Computed values

Within DFT (r2SCAN), SnIn2GeN4 (space group I-42m) (remark: without LO-TO splitting) is found to have a top zone-centre optical mode of 669 cm^-1. Within DFT (LDA), ZrAuIn intermetallic (space group P63mc, No. 186) is found to have an average DOS within approximately ±0.2 eV of the Fermi level of 0.318 states/eV per atom. Ag2Ga2SeSTe2 (space group C2) was studied in r2SCAN+SOC, where its enthalpy of formation equals -0.4 eV/atom. Within PBEsol+DMFT, L10 VPt is found to have a maximum PM-phase persistent d-shell moment of 0.367 μB, a max. d-shell μ_inst of 1.944 μB and a mass enhancement m*/m of 1.398. Within SOGGA11, F1 Na2 O2 Rh1 (space group P-3m1, No. 164) is found to have a static relative permittivity of 9. Within hybrid DFT (HSE06), Al4 As1 P2 Sb1 (space group I-4, No. 82) is found to have an average volume per atom of 23 A^3/atom. Within MACE-MPA-0 (machine-learned potential), Ti4CoSi (space group I422) is found to have a lowest zone-center optical phonon frequency (negative if imaginary) of 80.55 cm^-1. Zr2AlN (zirconium aluminum nitride) (space group R-3m, No. 166) was studied in PBEsol+SOC, where its average DOS within approximately ±0.2 eV of the Fermi level equals 0.373 states/eV per atom. Cu4AgAl5 intermetallic (space group P4/mmm, No. 123) was studied in DFT (PBEsol), where its lowest zone-center optical phonon frequency (negative if imaginary) equals 30.84 cm^-1. Sr2ZnCd3Sn2Si2 (space group C2) (on the lattice of Sr2ZnCd3Ge2Si2) was studied in HISS, where its average DOS within approximately ±0.2 eV of the Fermi level equals 0.144 states/eV per atom. Ta3WNi2 intermetallic (space group Fmm2, No. 42) was studied in DFT (r2SCAN), where its mass density equals 15.51 g/cm³, its average distance from each atom to its closest neighbor equals 2.531 Å, its lattice parameter a equals 4.795 Å, its b-axis length equals 8.717 Å, its lattice constant c equals 8.649 Å and its average distance from W to its 15 nearest neighbors equals 2.957 Å. SrLiIn4Pd2 intermetallic (space group Immm, No. 71) was studied in DFT (PBEsol), where its average DOS within approximately ±0.2 eV of the Fermi level equals 0.406 states/eV per atom, its G_Hill equals 19.85 GPa, its aggregate Young's modulus Y (VRH) equals 53.75 GPa, its Poisson's ratio (Hill) equals 0.354, its polycrystalline longitudinal sound velocity equals 3.455 km s⁻¹ and its aggregate shear-wave velocity V_S equals 1.643 km s⁻¹. ordered HgSe0.5Te0.5 (space group P3m1, No. 156) was studied in DFT (r2SCAN) (remark: without LO-TO splitting), where its top zone-centre optical mode equals 168 cm^-1. Within MACE-MPA-0 (machine-learned potential), TiRuPdPt intermetallic (space group Pmmm, No. 47) is found to have a lowest zone-center optical phonon frequency (negative if imaginary) of 115.2 cm^-1. delafossite PdCoO2 (space group R-3m) (+0.5% uniaxial strain along [0001]) was studied in DFT (PBEsol), where its intrinsic resistivity at 300 K equals 4 micro-ohm cm. Experiment gives unstrained PdCoO2 (delafossite, R-3m) a resistivity of 2100 μΩ cm (along c, 298 K). TiNbCuAl3 intermetallic (space group R3m, No. 160) was studied in SCAN+rVV10 (remark: doubtful: it includes the strain energy of another functional's geometry), where its energy relative to the composition-weighted average of Nb2CuAl3 and Ti2CuAl3 in their R-3m forms equals 12.74 meV per atom. Within r2SCAN+D3(BJ)-ATM, ordered In0.5Ga0.5O (space group R-3m, No. 166) is found to have an average volume per atom of 13 A^3/atom. Within DFT (r2SCAN), In1 O6 Sc1 Sn1 Sr1 (space group R3, No. 146) (remark: without LO-TO splitting) is found to have a top zone-centre optical mode of 664 cm^-1. Within DFT (r2SCAN), Ta2AgPdAl2 intermetallic (space group C2/m, No. 12) (remark: without LO-TO splitting) is found to have a top zone-centre optical mode of 479 cm^-1. half-Heusler TiCoAs was studied in DFT (r2SCAN) (remark: without LO-TO splitting), where its top zone-centre optical mode equals 291 cm^-1. Within PET-MAD-S 1.6 (machine-learned potential), Cu2HfP2 (copper hafnium phosphide) (space group P-3m1, No. 164) (at p = 8 GPa) is found to have a lowest zone-center optical phonon frequency (negative if imaginary) of 117.7 cm^-1. ZrNiGeSi (space group Pmn21) was studied in hybrid DFT (HSE06), where its average DOS within approximately ±0.2 eV of the Fermi level equals 0.193 states/eV per atom. Within DFT (PBEsol), K2NaAuO (potassium sodium gold oxide) (space group P4/mmm, No. 123) (remark: doubtful) is found to have a static relative permittivity of 13. ZnO (zinc oxide) (space group R3m, No. 160) was studied in hybrid DFT (HSE06), where its calculated direct band gap equals 2.476 eV. Experimentally, ZnO (P63mc) has a band gap of 3.37 eV (300 K). Within DFT (r2SCAN), KRb3Ag4Se4 (space group I4mm) is found to have an average volume per atom of 28 A^3/atom. LaPtPb3 intermetallic (space group I4mm, No. 107) was studied in N12, where its enthalpy of formation equals -0.3 eV/atom. Within BLYP, S1 Sc3 Se2 (space group Immm, No. 71) (ε = +2% along [001], all other strain components zero) is found to have an average DOS within approximately ±0.2 eV of the Fermi level of 0.574 states/eV per atom. Within HISS, Zn2Cu intermetallic (space group P4/nmm, No. 129) ((001) biaxial strain, ε_∥ = -3.6%, ε_⊥ = 0) is found to have an average DOS within approximately ±0.2 eV of the Fermi level of 0.149 states/eV per atom, an E(ε) − E(0) of 22.60 meV per atom and a mean in-plane normal stress in the tension-positive convention of -8.338 GPa. Within DFT (r2SCAN), HfTaNbC3 (space group P3m1) (+1.2% biaxial strain in the (11-20) plane) is found to have a lattice parameter a of 3.225 Å, a lattice constant c of 7.919 Å, a mass density of 11.47 g/cm³, an average distance from each atom to its closest neighbor of 2.254 Å, a smallest first-neighbour distance of carbon of 2.226 Å and a maximum first-shell C–neighbour separation r_max of 2.334 Å. Within DFT (r2SCAN), Cu3In2GaO6 (space group C2/m) (remark: doubtful) is found to have an orientation-averaged phonon thermal conductivity at room temperature of 19.68 W/(m·K) and a mean phonon thermal conductivity κ_ph at room temperature, excluding phonon-isotope scattering of 19.92 W/(m·K). Within DFT (PBEsol), Ba1 Cl1 F5 Si1 (space group I4mm, No. 107) is found to have an enthalpy of formation of -3.2 eV/atom. Within r2SCAN+D4, ordered In0.25Al0.75Bi (space group Cm, No. 8) is found to have an enthalpy of formation of 0.0 eV/atom.